{"formula": "ordered Cs₂K₀.₅Li₀.₅FeF₆", "sg": "R-3m, no. 166", "case": "Pb-for-Fe substitution, site fraction 1/4", "xc": "r²SCAN+rVV10", "net spin moment of the cell [μB]": 16, "largest spin moment on one atom [μB]": 4.144}